## Mo2 Nb1 Se6, 2D slab
DFT-r2SCAN results
largest single-site spin moment (m_max): 0.380 μB

## (010)-oriented Mg5 O6 V1 surface (C2/m), 13.4 Å film
mBEEF results
workfunction: 3.35 eV